Computed values

* Hg2Cu2MnTi2 (I4/mmm, #139): r2SCAN crystallographic density D_x 10.41 g/cc, energy above the lowest-energy combination of other phases 94 meV per atom, crystal binding energy relative to isolated atoms 3.08 eV/atom, electronic density of states at the Fermi level N(E_F) 0.40 per eV per atom
* Al7O9 (P-3): r2SCAN crystallographic density D_x 3.65 g/cc, energy above the lowest-energy combination of other phases 124 meV per atom, crystal binding energy relative to isolated atoms 6.15 eV/atom, electronic density of states at the Fermi level N(E_F) 0.01 per eV per atom